We ran CCSD(T)//PBE0-D3(BJ) on the gas-phase reaction TeI → Te + I (remark: spin-orbit coupling is treated only roughly) and found that its ΔH_diss(298 K) of the bond is 171.9 kJ/mol. We ran PBE0-D3(BJ) on the gas-phase reaction AlMe(NH2)2 → AlMe(NH2) + NH2 (remark: not checked against measurements) and found that its ΔH_diss(298 K) of the bond is 430.5 kJ/mol and its ΔS(298 K, 1 bar) for the reaction is 164 J/(mol K). When the gas-phase reaction TePhCl → TeCl + Ph is calculated with r2SCAN-D4//PBE0-D3(BJ) (remark: not checked against measurements; spin-orbit coupling is treated only roughly), the ΔH_diss(298 K) of the bond is 241.3 kJ/mol. When the gas-phase reaction Cr(iPr-fmd)3 → Cr(iPr-fmd)2 + iPr-fmd (iPr-fmd: N,N'-diisopropylformamidinato) is calculated with ωB97M(2)//PBE0-D3(BJ) (remark: not checked against measurements), the ΔH_diss(298 K) of the bond is 300.9 kJ/mol. We ran CCSD(T)//PBE0-D3(BJ) on the gas-phase reaction InMe2(OMe) → InMe(OMe) + Me (remark: not checked against measurements) and found that its ΔH_diss(298 K) of the bond is 260.1 kJ/mol. When the gas-phase reaction RuF3 → RuF2 + F is calculated with ωB97M(2)//PBE0-D3(BJ) (remark: not checked against measurements; spin-orbit coupling is treated only roughly), the ΔH_diss(298 K) of the bond is 315.7 kJ/mol. We ran CCSD(T)//PBE0-D3(BJ) on the gas-phase reaction In(NH2)3 → In(NH2)2 + NH2 (remark: not checked against measurements) and found that its ΔH_diss(298 K) of the bond is 300.1 kJ/mol. When the gas-phase reaction Si(NHtBu)4 → Si(NHtBu)3 + NHtBu is calculated with PBE0-D3(BJ) (remark: not checked against measurements), the ΔH_diss(298 K) of the bond is 407.6 kJ/mol and the ΔS(298 K, 1 bar) for the reaction is 212 J/(mol K). We ran CCSD(T)//PBE0-D3(BJ) on the gas-phase reaction Sb(iPr)3 → Sb(iPr)2 + iPr and found that its ΔH_diss(298 K) of the bond is 224.6 kJ/mol. When the gas-phase reaction La(OAc)3 → La(OAc)2 + OAc is calculated with ωB97M(2)//PBE0-D3(BJ) (remark: not checked against measurements; the functionals disagree widely), the ΔH_diss(298 K) of the bond is 581.7 kJ/mol. When the gas-phase reaction InBr3(OH2) → InBr3 + H2O is calculated with CCSD(T)//PBE0-D3(BJ), the ΔH_diss(298 K) of the bond is 70.0 kJ/mol. We ran PBE0-D3(BJ) on the gas-phase reaction CoCl2(tmeda) → CoCl2 + tmeda (tmeda: tetramethylethylenediamine) (remark: not checked against measurements) and found that its ΔH_diss(298 K) of the bond is 211.0 kJ/mol and its ΔS(298 K, 1 bar) for the reaction is 174 J/(mol K). When the gas-phase reaction P(SiMe3)Cl2 → PCl2 + SiMe3 is calculated with r2SCAN-D4//PBE0-D3(BJ), the ΔH_diss(298 K) of the bond is 259.1 kJ/mol. We ran PBE0-D3(BJ) on the gas-phase reaction V(NtBu)I3 → V(NtBu)I2 + I and found that its ΔH_diss(298 K) of the bond is 204.0 kJ/mol and its ΔS(298 K, 1 bar) for the reaction is 160 J/(mol K). We ran ωB97M-V//PBE0-D3(BJ) in PySCF on the gas-phase reaction ZnCl(NEtMe) → ZnCl + NEtMe (remark: not checked against measurements) and found that its ΔH_diss(298 K) of the bond is 277.0 kJ/mol. We ran ωB97M(2)//PBE0-D3(BJ) on the gas-phase reaction YCp3(py) → YCp3 + pyridine (py: pyridine) (remark: not checked against measurements) and found that its ΔH_diss(298 K) of the bond is 76.0 kJ/mol.